DFT results

compound	case	method	remark	result
hydroxylated β-Ga2O3(010) surface (5.8 terminal OH nm⁻², 5.8 bridging OH nm⁻²)	reaction O-H* + WF6 → O-WF5* + HF (first ligand exchange), A = 1.37 nm² per surface cell	rev-vdW-DF2//r2SCAN+rVV10	r2SCAN+rVV10 missed its lab check on barriers; a higher saddle may lie on the way; a lower path may exist	ΔE‡ measured from the infinitely separated reactants -0.18 eV; Eb,rev from an intermediate state 0.73 eV; ΔE‡_overall, largest rise from any state to a subsequent one, desorption step included 0.58 eV
amorphous Si2N2O with 1.7 NH2, 3.4 OH and 3.4 NH per nm²	etch step (*N)(*O)2Si(NH2) + HCl(g) → (*N)(*O)SiCl(NH2) + *OH (HCl breaking the Si-O back bond), at the Si that starts bonded to O at 1.63, O at 1.64, N at 1.71 and N at 1.72 Å, whose 1.63 Å bond breaks, 1.18 nm² cell	HSE06-D3(BJ)//r2SCAN+rVV10	r2SCAN+rVV10 missed its lab check on barriers; a higher saddle may lie on the way; its edge-sharing tetrahedra may be unusually reactive; one patch of a glass that a learned potential made; one site of one small amorphous model; the saddle covers only a later part of the step; the surface is metastable, as it has a lower form	transition-state energy minus the sum of the isolated reactant energies 0.43 eV
amorphous Si:H at 10 at.% H concentration (cell composition H12Si108)	reaction Si-H + H2S → Si-SH + H2 of one molecule with one Si-H bond, at a representative 1.5 Å bond whose attacked Si binds 1 H and 3 Si and whose leaving H binds 1 Si	r2SCAN+rVV10	barely checked against measurements; a learned potential made the glass; some cells of the glass have a lower form; probably about 0.2 eV too low, to judge by coupled cluster on molecules	transition-state energy relative to the gas-phase molecule and pristine glass 1.90 eV
glassy Zr2Al2O7	reaction Zr-O + NH3 → Zr-NH2 + H-O of one molecule with one Zr-O bond, one representative scissile bond (2.02 Å), attacked Zr centre bound to 7 O, leaving-group O bound to 1 Al and 2 Zr at 106° and 121° to the scissile bond	r2SCAN on r2SCAN+rVV10 geometries	barely checked against measurements; a learned potential made the glass; other bonds change too; probably about 0.2 eV too low, to judge by coupled cluster on molecules; the search is unsure in glasses with a metal; the attacked bond doesn't fully break; includes a lasting rearrangement of the glass	transition-state energy relative to the gas-phase molecule and pristine glass 3.62 eV
glassy GeSe2	reaction Ge-Se + H2S → Ge-SH + H-Se of one molecule with one Ge-Se bond, mean value for 3 representative bonds	r2SCAN on r2SCAN+rVV10 geometries	barely checked against measurements; a learned potential made the glass; probably about 0.2 eV too low, to judge by coupled cluster on molecules; at some sites it includes a lasting rearrangement of the glass	transition-state energy relative to the gas-phase molecule and pristine glass 1.53 eV
glassy TiO2	reaction Ti-O + CH3OH → Ti-OCH3 + H-O of one molecule with one Ti-O bond, mean value for 3 representative bonds	PBE0-D3(BJ) on r2SCAN+rVV10 geometries	barely checked against measurements; a learned potential made the glass; probably about 0.2 eV too low, to judge by coupled cluster on molecules; the search is unsure in glasses with a metal; at some sites the attacked bond doesn't fully break; at some sites a higher saddle may lie on the way	transition-state energy relative to the gas-phase molecule and pristine glass 3.63 eV
a-SiCN:H with 21 at.% H (modeled as Si46N32C26H28)	reaction Si-H + HCl → Si-Cl + H2 of one molecule with one Si-H bond, at one 1.49 Å bond picked for a low transition state and for a low product, with the attacked Si bonded to 1 H, 2 N and 1 C, and the leaving H to 1 Si	r2SCAN on r2SCAN+rVV10 geometries	barely checked against measurements; the glass is a bond-switching model; this glass's gap and easiest reactions may be those of defects; probably about 0.2 eV too low, to judge by coupled cluster on molecules	transition-state energy relative to the gas-phase molecule and pristine glass 1.11 eV; reaction barrier measured from the molecule's most stable state beside the bond 1.06 eV
Si30B8O72 model of borosilicate glass with four B for every 15 Si	reaction Si-O + NH3 → Si-NH2 + H-O of one molecule with one Si-O bond, r(Si–O) = 1.62 Å, θ(Si–O–B) = 126°, one bond selected for low ETS, attacked Si CN = 4 (O), leaving O CN = 1 (B) + 1 (Si)	rev-vdW-DF2 on r2SCAN+rVV10 geometries	barely checked against measurements; the glass is a bond-switching model; probably about 0.2 eV too low, to judge by coupled cluster on molecules; the highest of 2 saddles; a higher saddle may lie on the way	transition-state energy relative to the gas-phase molecule and pristine glass 0.68 eV; reaction barrier measured from the molecule's most stable state beside the bond 0.83 eV
hydrogenated amorphous silicon carbide (SiC:H) with 42% H (modelled as Si40C44H60)	reaction Si-CH3 + CH3OH → Si-OCH3 + CH4 of one molecule with one Si-CH3 bond, at one 1.85 Å bond picked for a low transition state, with the attacked Si bonded to 4 C, and the leaving C to 3 H and 1 Si at angles of 105°, 111° and 116° to the bond	PBE0-D3(BJ) on r2SCAN+rVV10 geometries	barely checked against measurements; the glass is a bond-switching model; probably about 0.2 eV too low, to judge by coupled cluster on molecules	transition-state energy relative to the gas-phase molecule and pristine glass 1.65 eV; reaction barrier measured from the molecule's most stable state beside the bond 1.59 eV
amorphous SiBCN with 8% H (modelled as Si28B24N54C8H10)	reaction B-C + CH3OH → B-OCH3 + H-C of one molecule with one B-C bond, mean over 3 typical bonds	r2SCAN+rVV10	barely checked against measurements; the glass is a bond-switching model; this glass's gap and easiest reactions may be those of defects; probably about 0.2 eV too low, to judge by coupled cluster on molecules; many such bonds gave no path	transition-state energy relative to the gas-phase molecule and pristine glass 1.79 eV
Ge(100) 2×1 with both atoms of every dimer bearing one Br	etch step (*Ge)2(*GeBr)GeBr + Br(g) → Ge-Br-Ge, with the radical bridging the two atoms whose bond has parted (Br• breaking the Ge-Ge dimer bond), surface area of 1.28 nm² per cell	HSE06-D3(BJ)//r2SCAN+rVV10 with a ωB97M-V cluster correction	r2SCAN+rVV10 missed its lab check on barriers; a barrierless path may exist; semilocal DFT tends to lower or remove radicals' barriers; the saddle may be that of another motion; without the halogen atom's spin-orbit coupling	relative energy of the transition state, with the separated reactants as zero -0.03 eV
(-111) surface of monoclinic HfO2, hydroxylated with 2.3 terminal and 2.3 bridging OH per nm²	reaction O-H* + BCl3 → O-BCl2* + HCl (first ligand exchange), in-plane supercell area of 1.31 nm²	r2SCAN+rVV10	this method missed its lab check on barriers; a higher saddle may lie on the way; the saddle may be that of another motion	energy of the activated complex with the isolated reactants taken as zero -1.53 eV; reverse energy barrier starting from an intermediate 0.39 eV
glassy CaMgSi2O6	reaction Ca-O + NH3 → Ca-NH2 + H-O of one molecule with one Ca-O bond, one bond, 2.31 Å, low-TS and low-product site, attacked Ca: 6 O, leaving O: 1 Si, 2 Ca, at 108° and 132° to the bond	rev-vdW-DF2 on r2SCAN+rVV10 geometries	barely checked against measurements; a learned potential made the glass; other bonds change too; probably about 0.2 eV too low, to judge by coupled cluster on molecules; the search is unsure in glasses with a metal; the attacked bond doesn't fully break	transition-state energy relative to the gas-phase molecule and pristine glass 0.83 eV
glassy As2Se3	reaction As-As + H2 → As-H + H-As of one molecule with one As-As bond, d(As–As) = 2.54 Å, site selected for a low-lying TS, attacked As (2 Se + 1 As), leaving As (2 Se + 1 As, at 84° and 99° to the bond)	PBE0-D3(BJ) on r2SCAN+rVV10 geometries	barely checked against measurements; a learned potential made the glass; other bonds change too; probably about 0.2 eV too low, to judge by coupled cluster on molecules; the gap nearly closes, so one determinant may be unreliable	transition-state energy relative to the gas-phase molecule and pristine glass 2.13 eV; reaction barrier measured from the molecule's most stable state beside the bond 2.22 eV
borophosphosilicate glass with three B and two P to 14 Si (modelled as Si28B6P4O75)	reaction P=O + HCl → P(Cl)-OH of one molecule with one P=O bond, at one 1.45 Å bond picked for a low transition state, with the attacked P bonded to 4 O, and the double bond's O to 1 P	r2SCAN on r2SCAN+rVV10 geometries	barely checked against measurements; the glass is a bond-switching model; probably about 0.2 eV too low, to judge by coupled cluster on molecules; the highest of 2 saddles	transition-state energy relative to the gas-phase molecule and pristine glass 0.79 eV; reaction barrier measured from the molecule's most stable state beside the bond 1.03 eV
Si(110), with one H on each top Si atom	etch step (*Si)(*SiH)2SiBr + Br(g) → (*SiH)2SiBr2 + *Si• (Br• breaking the Si-Si back bond), 1.25 nm² cell	HSE06-D3(BJ)//r2SCAN+rVV10	this method missed its lab check on barriers; a barrierless path may exist; a lower path may exist; semilocal DFT tends to lower or remove radicals' barriers; the etchant has already bound at the start; the saddle may be that of another motion; without the halogen atom's spin-orbit coupling	relative energy of the transition state, with the separated reactants as zero -0.28 eV